Computed values

Formula, Symmetry, Theory, Theoretical band gap [eV]
ordered MgS0.5Te0.5, I-42d, evGW0@r2SCAN, 4.17
Y6C3Se2S, C2/m, HSE06, 0.42